## alpha-Al2O3 (space group R-3c), Cl on O's site next to N on O's site, charge +1, spin 1/2, about C1 symmetry, nucleus: Al with 5 O at 1.85 to 2.00 Å and 1 N at 1.91 Å, 1.91 Å from the atom with the most spin
r2SCAN on HSE06 geometries results
remark: the isotropic part lacks core polarization
isotropic ²⁷Al hyperfine coupling a: -24.1 MHz
axial ²⁷Al hyperfine coupling b (A∥ = a + 2b): 1.58 MHz

## 2H-aluminum nitride, W substituting for Al, charge +1, spin 1, about C3v symmetry, nucleus: Al with 4 N at 1.87 to 1.90 Å, 3.19 Å from the atom with the most spin, mean of 6 alike
r2SCAN on HSE06 geometries results
remark: the isotropic part lacks core polarization
isotropic ²⁷Al hyperfine coupling a: 11.4 MHz
axial ²⁷Al hyperfine coupling b (A∥ = a + 2b): 1.01 MHz